HfO6Sb2Tl2 (C2/m, No. 12)
functional: r2SCAN+rVV10 shifted to the HSE06 gap
refractive index at 589 nm (at 12° from c): 2.42
refractive index at 589 nm (at 30° from a): 2.50
refractive index at 589 nm (along b): 2.87

Ni4Sn (Imma)
functional: r²SCAN
mean Bader basin volume (Ni): 11.5 Å³
mean Bader basin volume (Sn): 15.2 Å³